| Crystal | Case | Theory | Remark | O K-edge XAS peak cross-section (1st of 5 peaks) [Mb] | O K-edge XAS intensity at the top of peak 2 of 5 (as a cross section) [Mb] | O K-edge NEXAFS cross section at the 3rd of 5 maxima [Mb] | Absolute height of the 4th of 5 oxygen K-edge XAS peaks [Mb] | Absolute height of the 5th of 5 oxygen K-edge XAS peaks [Mb] |
|---|---|---|---|---|---|---|---|---|
| low-density a-InGaZnO$_{4}$ model with ρ = 5.53 g·cm⁻³ | O atom (neighbours Zn at 1.84 Å (which has 4 O), Zn at 1.87 Å (4 O), In at 2.11 Å (5 O)), melt-quench model no. 3, without defects, 1 eV smearing, energy calibration from the experimental ZnO peak position | r2SCAN with half a core hole | not checked against measurements; a learned potential made the glass | 0.82 | 1.10 | 0.88 | 0.51 | 0.52 |